DFT results

Sc2HfN3 (P-3m1), neutral Hf vacancy, 24-atom cell, from the pure elements by hybrid DFT (HSE06) (remark: doubtful: it includes the strain energy of another functional's geometry) -> energy of formation 4.9 eV
MgVI4, sheet by DFT (r2SCAN) -> E_vac − E_VBM 5.4 eV
D022 niobium trialuminide, As substitutional on Nb (AsNb), 20% As doping by DFT (r2SCAN) -> density of electronic states g(E) within roughly 0.4 eV on either side of the Fermi level 0.225 states/eV per atom
monoclinic Ge7Si5 (Pm), neutral Ge vacancy (VGe) (site 1 of 7), 24-atom cell, Ge-rich growth conditions by vdW-DF-cx (remark: doubtful: it includes the strain energy of another functional's geometry) -> energy of formation 2.5 eV